Simulation summary

Within GGA-PBEsol, MgB2C2 (I4/mcm) is found to have a calculated bandgap energy of 0.88 eV.

BaSrBi2O2S3 (Cm) was studied in HSE12s, where its calculated bandgap energy equals 2.21 eV.

Within r2SCAN meta-GGA, Ag2Al2Se2TeS (P1) (at 6 GPa) is found to have an a-axis lattice constant of 5.743 Å, a lattice constant b of 6.062 Å, a c-axis length of 6.636 Å, a theoretical density of 5.377 g/cc, an average distance from each atom to its closest neighbor of 2.364 Å and a shortest S–neighbor distance in the first coordination shell of 2.232 Å.

GeSi2C3 (Cm) (+2% biaxial strain in the (001) plane) was studied in GGA-PBEsol, where its strain energy per atom equals 11.83 meV per atom and its average in-plane stress (tensile positive) equals 8.392 GPa.